Calculated properties

Formula & Case & Theory & Remark & Isotropic Ga-69 hyperfine coupling of the atom with the most spin (charge state +1) [MHz] \\
\hline
near-interfacial O vacancy in the HfO2/GaAs(001) heterostructure (Ga-terminated substrate) & 1.1 Å into the amorphous HfO2 from interface 2, the lower cation-terminated (001) face of GaAs against HfO2, at a site bonded to 1 Ga + 2 Hf & HSE06 & one site in one model; this method missed its lab check & 1117.5 \\
arsenic vacancy with H added, close to the interface between Al2O3 and As-terminated GaAs(001) & 0.7 Å deep in GaAs, interface 1, top As-terminated GaAs(001)/Al2O3 interface & HSE06 & one site in one model; its depth differs with its charge; this method missed its lab check & 1349.8 \\